Simulation summary

| formula | space group | functional | maximum on-site magnetic moment [μB] | spontaneous magnetization [T] | modulus of the electron spin polarization P(EF) [%] | lowest energy among non-FM spin configurations, referenced to FM [meV per magnetic atom] |
|---|---|---|---|---|---|---|
| Y₃Co₂Al₉ | Immm, #71 | DFT (r2SCAN) | 1.02 | 0.00 | 0.00 | -30 |